Simulation summary

* rhombohedral Sr₂SI₂ (No. 166): r2SCAN+D3(BJ) heat of formation -2.31 eV/atom
* tetragonal Ca₂FeMoO₆ (No. 123): r²SCAN (remark: doubtful) crystallographic density D_x 4.599 g/cm³, mean nearest-neighbour (NN) spacing 2.091 angstrom, lattice parameter a 5.513 angstrom, length of lattice vector c 3.896 angstrom, ⟨d⟩ from the Ca site to its 12 NNs 2.756 angstrom